Computed values

| Compound | Symmetry | Theory | Result |
|---|---|---|---|
| Ti2Cu3 | I4/mmm, no. 139 | r2SCAN | B0 147 GPa |
| hafnium tungstate | C2/c, no. 15 | r2SCAN+rVV10 | net spin moment 0.0 μ_B/atom |